gaseous SnF2Cl (name: chlorodifluorotin) was studied in ωB97M-V//ωB97X-D3(BJ), where its contribution of tin 5s atomic orbitals to the molecular orbital that loses an electron on vertical ionization equals 36 %, its contribution of tin 5p atomic orbitals to the molecular orbital that loses an electron on vertical ionization equals 22 %, its contribution of chlorine 3p atomic orbitals to the molecular orbital that loses an electron on vertical ionization equals 20 %, its contribution of fluorine 2p atomic orbitals to the molecular orbital that loses an electron on vertical ionization equals 18 %, its weight of the vertical-ionisation hole orbital outside the span of the occupied free-atom shells equals 4 % and its rms radius of the hole orbital for vertical ionization equals 1.9 angstrom.